[r2SCAN+rVV10] wurtzite Al0.67Sc0.33N(0001) capacitor with short-circuited Au(111) electrodes, 8 cation monolayers, chemically ordered with zigzag rows of the minor cation, single-domain state, abrupt contacts to fcc Au strained onto the film (remark: not checked against measurements; an electrode reconstructed): out-of-plane polarization P_z of the film's central structure, evaluated at zero field with the nonpolar layered hexagonal phase as the reference = 100.6 μC cm⁻², electric displacement field at the center of the film = 98.5 μC cm⁻², out-of-plane lattice strain in the center of the film relative to bulk under the same in-plane strain = -0.6 %
[r2SCAN+rVV10] a shorted capacitor of polar (Pca21) Hf0.5Zr0.5O2 (001) between Nb-ended NbN(111) electrodes, 8 cation planes thick, ordered alloy, rock-salt NbN strained to fit the film, abrupt single-domain model, polarization counted from cubic fluorite (remark: not checked against measurements; an electrode reconstructed): out-of-plane polarization change ΔP_z from cubic fluorite to the film-center structure at zero field = 48.2 μC cm⁻², electric displacement field at the center of the film = 46.5 μC cm⁻², out-of-plane lattice strain in the center of the film relative to bulk under the same in-plane strain = 0.1 %
[r2SCAN+rVV10] tetragonal BaTiO3(001) film (space group P4mm) between two short-circuited SrO-terminated SrRuO3(001) electrodes, 17 cation planes thick, ending in TiO2, cubic perovskite SrRuO3 strained to fit the film, abrupt single-domain model, with Al in place of all the outermost cations at its top interface, polarized toward the top interface, reached by spontaneous reversal from the opposite polarity (remark: not checked against measurements): polarization perpendicular to the film for the geometry of its central layers, taken at zero electric field = 34.8 μC cm⁻², out-of-plane lattice strain in the center of the film relative to bulk under the same in-plane strain = 0.1 %, bulk ⟨Δz⟩ (mean out-of-plane polar cation–anion offset) = 0.14 Å
[r2SCAN+rVV10] a shorted capacitor of wurtzite GaN (0001) between Ni(111) electrodes, 8 cation planes thick, fcc Ni strained to fit the film, abrupt single-domain model (remark: not checked against measurements): out-of-plane polarization P_z of the film's central structure, evaluated at zero field with the nonpolar layered hexagonal phase as the reference = 135.3 μC cm⁻², electric displacement field at the center of the film = 136.8 μC cm⁻², out-of-plane lattice strain in the center of the film relative to bulk under the same in-plane strain = 0.1 %, bulk ⟨Δz⟩ (mean out-of-plane polar cation–anion offset) = 0.64 Å
[r2SCAN+rVV10] wurtzite ZnO(0001) capacitor with short-circuited Pt(111) electrodes, 8 cation layers, fcc platinum pseudomorphic to the film, single ferroelectric domain, abrupt junctions (remark: not checked against measurements; carriers spilled into the film in r2SCAN+rVV10, so barriers and fields reflect a pinned band edge, not the interface): out-of-plane polarization P_z of the film's central structure, evaluated at zero field with the nonpolar layered hexagonal phase as the reference = 86.8 μC cm⁻², electric displacement field at the center of the film = 88.3 μC cm⁻²
[r2SCAN+rVV10] zero-bias junction of w-GaN(0001) with N-terminated TaN(111) on both sides, 8 cation layers, mismatch taken up by straining the rock-salt TaN, abrupt interfaces, no domain walls (remark: not checked against measurements; an electrode reconstructed): out-of-plane polarization P_z of the film's central structure, evaluated at zero field with the nonpolar layered hexagonal phase as the reference = 133.1 μC cm⁻², electric displacement field at the center of the film = 132.2 μC cm⁻², out-of-plane lattice strain in the center of the film relative to bulk under the same in-plane strain = -0.1 %
[r2SCAN+rVV10] tetragonal BaTiO3(001) thin film (space group P4mm) with silver (001) top and bottom electrodes shorted together, 17 cation planes thick, ending in TiO2, fcc Ag strained to fit the film, abrupt single-domain model (remark: not checked against measurements; carriers spilled into the film in r2SCAN+rVV10, so barriers and fields reflect a pinned band edge, not the interface): polarization perpendicular to the film for the geometry of its central layers, taken at zero electric field = 20.3 μC cm⁻²
[r2SCAN+rVV10] (001)-oriented polar orthorhombic Hf0.5Zr0.5O2 (space group Pca2_1) between short-circuited (110)-oriented tungsten electrodes, monodomain layer 8 cation planes thick, ordered cation sublattice, abrupt junctions, bcc W strained to be commensurate with the layer, P measured from cubic fluorite, O-rich upper interface (1/2 extra per outermost cation), polarized toward it (remark: not checked against measurements): out-of-plane polarization change ΔP_z from cubic fluorite to the film-center structure at zero field = 53.9 μC cm⁻², electric displacement field at the center of the film = 53.6 μC cm⁻², out-of-plane lattice strain in the center of the film relative to bulk under the same in-plane strain = -0.1 %, bulk ⟨Δz⟩ (mean out-of-plane polar cation–anion offset) = 0.29 Å
[r2SCAN+rVV10] ferroelectric Pca2_1 ZrO2(001) film sandwiched between N-terminated VN(111) electrodes under short-circuit conditions, 8 cation layers, rock-salt VN strained to match the film, abrupt interfaces, single domain, polarization referenced to cubic fluorite (remark: not checked against measurements; the electrode is strained by up to 5.0%; an electrode reconstructed): out-of-plane polarization change ΔP_z from cubic fluorite to the film-center structure at zero field = 63.2 μC cm⁻², electric displacement field at the center of the film = 64.5 μC cm⁻², out-of-plane lattice strain in the center of the film relative to bulk under the same in-plane strain = -0.7 %
[r2SCAN+rVV10] wurtzite GaN(0001) capacitor with N-terminated WN(0001) electrodes under short-circuit boundary conditions, 8-cation-layer film, WN electrodes (NiAs structure) strained to the film's lattice, monodomain, sharp interfaces (remark: not checked against measurements; an electrode reconstructed): out-of-plane polarization P_z of the film's central structure, evaluated at zero field with the nonpolar layered hexagonal phase as the reference = 134.1 μC cm⁻², electric displacement field at the center of the film = 134.3 μC cm⁻², out-of-plane lattice strain in the center of the film relative to bulk under the same in-plane strain = -0.2 %
[r2SCAN+rVV10] wurtzite Al0.67Sc0.33N(0001) capacitor with short-circuited Al(111) electrodes, 10 cation monolayers, chemically ordered with zigzag rows of the minor cation, single-domain state, abrupt contacts to fcc Al strained onto the film (remark: not checked against measurements; an electrode reconstructed): out-of-plane polarization P_z of the film's central structure, evaluated at zero field with the nonpolar layered hexagonal phase as the reference = 107.5 μC cm⁻², electric displacement field at the center of the film = 107.8 μC cm⁻², out-of-plane lattice strain in the center of the film relative to bulk under the same in-plane strain = 0.2 %
[r2SCAN+rVV10] tetragonal KNbO3(001) thin film (space group P4mm) with iridium (001) top and bottom electrodes shorted together, 17 cation planes thick, ending in NbO2, fcc Ir strained to fit the film, abrupt single-domain model (remark: not checked against measurements; carriers spilled into the film in r2SCAN+rVV10, so barriers and fields reflect a pinned band edge, not the interface): polarization perpendicular to the film for the geometry of its central layers, taken at zero electric field = 25.7 μC cm⁻²
[r2SCAN+rVV10] short-circuited capacitor of tetragonal P4mm PbTiO3(001) with VN(001) electrodes, 17 cation planes thick, ending in TiO2, rock-salt VN strained to fit the film, abrupt single-domain model (remark: not checked against measurements; the electrode is strained by up to 5.3%; carriers spilled into the film in r2SCAN+rVV10, so barriers and fields reflect a pinned band edge, not the interface): polarization perpendicular to the film for the geometry of its central layers, taken at zero electric field = 79.0 μC cm⁻²
[r2SCAN+rVV10] wurtzite GaN(0001) capacitor with short-circuited Mo(110) electrodes, 8 cation layers thick, bcc Mo strained to match the film, abrupt interfaces, single domain (remark: not checked against measurements; a band edge is near the Fermi level in r2SCAN+rVV10, so carriers may spill into the film): out-of-plane polarization P_z of the film's central structure, evaluated at zero field with the nonpolar layered hexagonal phase as the reference = 136.6 μC cm⁻², electric displacement field at the center of the film = 139.9 μC cm⁻²
[r2SCAN+rVV10] tetragonal KNbO3(001) thin film (space group P4mm) with rhodium (001) top and bottom electrodes shorted together, 17 cation planes thick, ending in KO, fcc Rh strained to fit the film, abrupt single-domain model (remark: not checked against measurements; a band edge is near the Fermi level in r2SCAN+rVV10, so carriers may spill into the film): polarization perpendicular to the film for the geometry of its central layers, taken at zero electric field = 31.7 μC cm⁻², electric displacement field at the center of the film = 30.8 μC cm⁻²
[r2SCAN+rVV10] a shorted capacitor of tetragonal (P4mm) PbTiO3 (001) between Al(001) electrodes, 17 cation planes thick, ending in PbO, fcc Al strained to fit the film, abrupt single-domain model (remark: not checked against measurements; a band edge is near the Fermi level in r2SCAN+rVV10, so carriers may spill into the film): polarization perpendicular to the film for the geometry of its central layers, taken at zero electric field = 88.5 μC cm⁻²
[r2SCAN+rVV10] (001)-oriented polar orthorhombic HfO2 (space group Pca2_1) between short-circuited (0001)-oriented titanium electrodes, t = 8 cation layers, hcp Ti strained to film, monodomain, abrupt interfaces, P = 0 for cubic fluorite (remark: not checked against measurements): out-of-plane polarization change ΔP_z from cubic fluorite to the film-center structure at zero field = 52.0 μC cm⁻², electric displacement field at the center of the film = 51.1 μC cm⁻², out-of-plane lattice strain in the center of the film relative to bulk under the same in-plane strain = 0.1 %, bulk ⟨Δz⟩ (mean out-of-plane polar cation–anion offset) = 0.29 Å
[r2SCAN+rVV10] MFM capacitor of tetragonal (P4mm) PbTiO3 (001) with its Ni-terminated NiAl(001) top and bottom electrodes shorted, single-domain TiO2-terminated slab, 17 cation layers thick, CsCl-type NiAl constrained to the slab's in-plane lattice, abrupt contacts (remark: not checked against measurements; carriers spilled into the film in r2SCAN+rVV10, so barriers and fields reflect a pinned band edge, not the interface): polarization perpendicular to the film for the geometry of its central layers, taken at zero electric field = 72.3 μC cm⁻², electric displacement field at the center of the film = 70.2 μC cm⁻²
[r2SCAN+rVV10] a shorted capacitor of wurtzite Zn0.67Mg0.33O (0001) between N-ended TaN(111) electrodes, 8 cation planes thick, ordered alloy with zigzag chains of the rarer cation, rock-salt TaN strained to fit the film, abrupt single-domain model (remark: not checked against measurements; an electrode reconstructed; carriers spilled into the film in r2SCAN+rVV10, so barriers and fields reflect a pinned band edge, not the interface): out-of-plane polarization P_z of the film's central structure, evaluated at zero field with the nonpolar layered hexagonal phase as the reference = 83.9 μC cm⁻²
[r2SCAN+rVV10] capacitor stack at 0 V (film: wurtzite AlN (0001), both electrodes: Co (0001)), 8 cation planes thick, hcp Co strained to fit the film, abrupt single-domain model (remark: not checked against measurements; an electrode reconstructed): out-of-plane polarization P_z of the film's central structure, evaluated at zero field with the nonpolar layered hexagonal phase as the reference = 135.7 μC cm⁻², electric displacement field at the center of the film = 136.0 μC cm⁻², out-of-plane lattice strain in the center of the film relative to bulk under the same in-plane strain = 0.1 %
[r2SCAN+rVV10] wurtzite GaN(0001) capacitor with short-circuited Al(111) electrodes, 8 cation planes thick, fcc Al strained to fit the film, single domain (remark: not checked against measurements; an electrode reconstructed; an interface reacted): out-of-plane polarization P_z of the film's central structure, evaluated at zero field with the nonpolar layered hexagonal phase as the reference = 134.1 μC cm⁻², out-of-plane lattice strain in the center of the film relative to bulk under the same in-plane strain = -0.1 %
[r2SCAN+rVV10] a shorted capacitor of tetragonal (P4mm) PbTiO3 (001) between Cr(001) electrodes, 17 cation planes thick, ending in PbO, bcc Cr strained to fit the film, abrupt single-domain model (remark: not checked against measurements; carriers spilled into the film in r2SCAN+rVV10, so barriers and fields reflect a pinned band edge, not the interface): polarization perpendicular to the film for the geometry of its central layers, taken at zero electric field = 93.1 μC cm⁻², electric displacement field at the center of the film = 93.4 μC cm⁻²
[r2SCAN+rVV10] a shorted capacitor of wurtzite AlN (0001) between NiO2-ended LaNiO3(001) electrodes, 8 cation planes thick, cubic perovskite LaNiO3 strained to fit the film, single domain (remark: not checked against measurements; an electrode reconstructed; an interface reacted): out-of-plane polarization P_z of the film's central structure, evaluated at zero field with the nonpolar layered hexagonal phase as the reference = 135.4 μC cm⁻², out-of-plane lattice strain in the center of the film relative to bulk under the same in-plane strain = 0.0 %
[r2SCAN+rVV10] tetragonal BaTiO3(001) film (space group P4mm) between two short-circuited SrO-terminated SrVO3(001) electrodes, TiO2-terminated film of 17 cation planes, cubic perovskite SrVO3 electrodes coherently strained to the film, sharp interfaces, monodomain (remark: not checked against measurements; carriers spilled into the film in r2SCAN+rVV10, so barriers and fields reflect a pinned band edge, not the interface): polarization perpendicular to the film for the geometry of its central layers, taken at zero electric field = 26.2 μC cm⁻²